[r2SCAN] Na2MgGeO4 (space group Pc): ΔEf = -2.21 eV atom⁻¹
[r2SCAN+rVV10] antiperovskite InSc3C (space group Pm-3m, #221): ΔEf = -0.83 eV atom⁻¹
[HSEsol] TcCd7Ag16Si8O32 (space group P1, #1): ΔEf = -1.38 eV atom⁻¹
[HSEsol] CdAg2SiS4 (space group I-42m, #121): ΔEf = -0.56 eV atom⁻¹
[r2SCAN] W7Ta (space group P4/mmm, #123): ΔEf = -0.06 eV atom⁻¹
[r2SCAN] YRbP2O7 (space group P21/c, #14): ΔEf = -2.91 eV atom⁻¹
[r2SCAN] Ni6NbSc (space group Pmm2, #25): ΔEf = -0.31 eV atom⁻¹
[HSE06] BaYCuS3 (space group Cmcm): ΔEf = -1.94 eV atom⁻¹
[r2SCAN] ZrTiAl (space group P63/mmc): ΔEf = -0.37 eV atom⁻¹
[r2SCAN+rVV10] Mn2GeC (space group P63/mmc, #194): ΔEf = -0.11 eV atom⁻¹
[HSE06] AlMgLa3SrO8 (space group Amm2, #38): ΔEf = -3.27 eV atom⁻¹
[r2SCAN] NbHf5Si4 (space group P4/m, #83): ΔEf = -0.85 eV atom⁻¹
[r2SCAN] Bi4Ge3O12 (space group I-43d, #220): ΔEf = -1.60 eV atom⁻¹
[r2SCAN] Mo4FeSr5O15 (space group C2/m, #12): ΔEf = -2.62 eV atom⁻¹
[HSE06+D3] Zn3Se2S (space group Cmc21, #36): ΔEf = -0.87 eV atom⁻¹
[HSE06] ZnGeTeO6 (space group P-31c, #163): ΔEf = -1.20 eV atom⁻¹